Simulation summary

crystal	space group	functional	remark	ω_max(Γ) [cm-1]
CuHg2InS4	#31	MACE-MPA-0+D3(BJ) (machine-learned potential)	without LO-TO splitting	307